Calculated properties

crystal	space group	case	functional	remark	formation enthalpy [eV]
Ba2Ga3Al4Ge	P-4m2	neutral Ga interstitial, 40-atom cell, from the pure elements	optB88-vdW	doubtful: it includes the strain energy of another functional's geometry	2.6